Formula, Symmetry, System, Method, Remark, Result
cassiterite (SnO2), -, "Be(i) migration, path: the lowest for long-range travel along one line, charge +2", r²SCAN, not checked against measurements, migration barrier at a hydrostatic volumetric strain of -1.5% 0.782 eV; migration barrier at a hydrostatic volumetric strain of +1.5% 0.763 eV; migration energy at -2% biaxial strain in the (001) plane 0.855 eV; migration energy at +2% biaxial strain in the (001) plane 0.673 eV; E_m under [100] uniaxial stress at -1% strain (most favourable orientation) 0.770 eV; E_m under [100] uniaxial stress at +1% strain (most favourable orientation) 0.751 eV
CaF2, Fm-3m, "Ag migration by the interstitial mechanism, path: the lowest for long-range travel, charge +1", r²SCAN, depends on the cell's size; an unconfirmed saddle; not checked against measurements, "migration barrier at a hydrostatic volumetric strain of -1.5% 2.286 eV; migration barrier at a hydrostatic volumetric strain of +1.5% 2.101 eV; activation energy for migration in the most favorable orientation, (001) biaxial strain of -2% 2.290 eV; activation energy for migration in the most favorable orientation, (001) biaxial strain of +2% 1.963 eV; E_m under [110] uniaxial stress at -1% strain (most favourable orientation) 2.117 eV; E_m under [110] uniaxial stress at +1% strain (most favourable orientation) 2.087 eV"